DFT results

Crystal; Space group; System; experiment; Method; Remark; Specific surface energy [J/m^2]
(100) rutile-type silicon dioxide surface; -; 10.5 Å film; SiO2 (phase not stated): mean surface energy 0.307 J/m² (silica); PBE; doubtful: it includes the strain energy of another functional's geometry; 1.09
(10-10) InO3Sc surface; P63/mmc; 9.0 Å film; -; PBE; -; 1.02
TiPtSi; Pnma; (010) surface, 3.8 Å film; -; optB88-vdW; doubtful: it includes the strain energy of another functional's geometry; 2.26
(110) delta′-dititanium nitride surface; I41/amd; 4.4 Å film; -; PBE; doubtful: it includes the strain energy of another functional's geometry; 2.71
B2 NiAl; Pm-3m; (110) surface, 8.1 Å film; -; PBEsol; -; 1.81
(11-20) GaHf surface; P-6m2; 10.9 Å film; -; PBEsol; doubtful: it includes the strain energy of another functional's geometry; 1.47
K2O; P-3; (0001) surface, 18.1 Å film; -; PBE+D3(BJ); doubtful: it includes the strain energy of another functional's geometry; 0.35
GePb3C3Sn; P3m1; (11-20) surface, 7.9 Å film; -; r²SCAN+rVV10; doubtful: it includes the strain energy of another functional's geometry; 1.00
(010) CoFe2Mn surface; Imm2; 8.1 Å film; -; r2SCAN; doubtful: it includes the strain energy of another functional's geometry; 2.30
(11-20) NPTi2 surface; R-3m; 9.5 Å film; -; LDA; doubtful: it includes the strain energy of another functional's geometry; 2.19
(110) monoclinic Cr3Se4 surface; -; 10.5 Å film; -; PET-OMat-S (machine-learned potential); -; 0.52
(010) Ga2InSb3 surface; Cm; 6.7 Å film; -; PBE; -; 0.43
(100) α-cadmium(II) sulfate surface; Pmn21; 13.1 Å film; -; PBE; -; 0.31
(100) CoIrSi2 surface; P21; 13.7 Å film; -; PET-OMat-S (machine-learned potential); -; 1.95
(10-10) tantalum heminitride surface; P-3m1; 5.4 Å film; -; r2SCAN; doubtful: it includes the strain energy of another functional's geometry; 3.20
(001) CN2Nb2Zr surface; I4/mmm; 20.0 Å film; -; MACE-MPA-0 (machine-learned potential); -; 0.85
(10-10) α-gallium(III) nitride surface; -; 11.2 Å film; -; PBE; -; 1.56
(10-10) δ′-niobium mononitride surface; P63/mmc; 7.8 Å film; -; PBE; -; 2.15
(001) Ni2Pt surface; Immm; 15.5 Å film; -; PET-OMat-S (machine-learned potential); -; 2.03
(001) tetragonal sodium tetrahydroborate surface; P42/nmc; 14.5 Å film; -; r2SCAN; doubtful: it includes the strain energy of another functional's geometry; 0.19
(001) C11b niobium disilicide surface; I4/mmm; 12.2 Å film; -; PET-OMat-S (machine-learned potential); -; 1.77
GaAlSb2; R3m; (11-20) surface, 11.0 Å film; -; PET-OMat-S (machine-learned potential); -; 0.50
(010) CoNiPt surface; Imm2; 5.4 Å film; -; vdW-DF-cx; doubtful: it includes the strain energy of another functional's geometry; 2.89
Cu2GaBS4; I-4; (100) surface, 5.1 Å film; -; PBEsol; -; 0.90
(11-20) AlCdInO4 surface; R3m; 5.0 Å film; -; PBE; -; 0.90
(110) gallium sesquisulfide surface; Imm2; 13.7 Å film; -; PET-MAD-S 1.6 (machine-learned potential); -; 0.47
CuPt-ordered InGaAs2; R3m; (11-20) surface, 4.2 Å film; -; PBE; doubtful: it includes the strain energy of another functional's geometry; 0.36
(010) ordered NbAs0.5P0.5 surface; Imm2; 3.4 Å film; -; optB88-vdW; doubtful: it includes the strain energy of another functional's geometry; 1.96
(100) ordered AlAs0.4Sb0.6 surface; I-4m2; 6.3 Å film; -; PBE; doubtful: it includes the strain energy of another functional's geometry; 0.63
Fe2Co; Fmmm; (010) surface, 4.0 Å film; -; AM05; doubtful: it includes the strain energy of another functional's geometry; 2.97
NiAgAl2; R-3m; (11-20) surface, 5.6 Å film; -; MACE-MPA-0 (machine-learned potential); -; 1.08
GaAl3P3As; R3m; (11-20) surface, 7.8 Å film; -; PET-MAD-S 1.6+D3(BJ) (machine-learned potential); -; 1.07